First-principles data

According to PBE+D3(BJ)+SOC, the (001) surface plane of fcc cadmium (9.0 Å film) (remark: doubtful) has a density of states within about 0.2 eV of the Fermi level of 0.383 states/eV per atom.
At the DFT-PBE level, the (110) surface plane of B2 AuZn (No. 221) (6.7 Å film) shows a density of states within about 0.2 eV of the Fermi level of 0.405 states/eV per atom.